DFT results

DFT (LDA) predicts that the (010) surface of orthorhombic CoSe2 in Pnnm (11.4 Å film) has a theoretical band-gap energy of 0.00 eV. In the lab, bulk CoSe2 (pyrite, Pa-3) shows a band gap of 0 eV (a metal, no gap).
DFT-HSE06 predicts that the (100) surface of Cd2HgTe3 in Cmc21 (13.8 Å film) has a theoretical band-gap energy of 1.68 eV.
r2SCAN0 predicts that Al1 As4 Ga1 Sr3 in C2 has a theoretical band-gap energy of 2.48 eV.
DFT-r2SCAN gives the (0001) surface of NpI3 (neptunium triiodide) in P6_3/m (9.1 Å film) (remark: not the ground state) a theoretical band-gap energy of 1.73 eV.
DFT-HSE06 predicts that the (100) surface of Ba2 F1 O3 Y1 in P4/nmm (4.3 Å film) has a theoretical band-gap energy of 3.75 eV.
DFT-r2SCAN predicts that a (100) thin film of Ce1 Pd2 Si2 (about 8 Å thick, with Sr for the outermost Ce) has a theoretical band-gap energy of 0.00 eV.
DFT-PBEsol gives the (110) surface of Au1 La3 S6 in P-1 (14.2 Å film) a theoretical band-gap energy of 0.83 eV.
SCAN predicts that the (10-10) surface of NaIrS2 in P-3m1 (12.6 Å film) has a theoretical band-gap energy of 0.69 eV.
DFT-HSE06 gives the (101) surface of Ni4 Rh1 in I4/m (9.0 Å film) a theoretical band-gap energy of 0.00 eV.
mBJ predicts that MgCu2SiTe3S in Pc has a theoretical band-gap energy of 1.31 eV.
HSE12 gives the (101) surface of Ge2 Ru3 Ta1 in P4/mmm (11.4 Å film) a theoretical band-gap energy of 0.00 eV.
HSEsol predicts that I2 K1 Tl1 in R-3m has a theoretical band-gap energy of 3.69 eV.